Computed values

According to DFT-PBEsol, LuTaO4 [P2/c] has a lowest optical phonon at the zone centre (negative if imaginary) of 99.46 cm⁻¹.
According to Stillinger-Weber (force field), Hg4Zn2S3Se3 [P3m1] (-1.5% biaxial strain in the (0001) plane) (remark: without LO-TO splitting) has a top optical phonon of 425 cm⁻¹.
At the HSE12s level, Cu2Ga2S3Se [Cm] shows a calculated band gap of 1.35 eV. In the lab, CuGaS1.5Se0.5 (alloy, I-42d) shows an optical gap of 2.14 eV (temperature not clearly stated, probably 77 K, absorption).
According to DFT-PBEsol, K2NiF4-type Ca2SiO4 ((100) plane strained biaxially by +1%) (remark: without LO-TO splitting) has a top optical phonon of 758 cm⁻¹.
According to DFT-r2SCAN, CdPb5Se6 [C2/m] (remark: doubtful) has a mean electron mass of 0.20 electron masses.
According to DFT (LDA), Ta3Pd2 [I4/mmm] has an energy of formation of -0.32 eV per atom.
At the DFT-PBEsol level, Al8Si [I4/mmm] shows a lowest optical phonon at the zone centre (negative if imaginary) of 123.9 cm⁻¹.
According to DFT-r2SCAN, Cr2InGaO8 [Imm2] (at the lattice parameters of Mo2InGaO8) has a net moment of 0.17 μB per atom.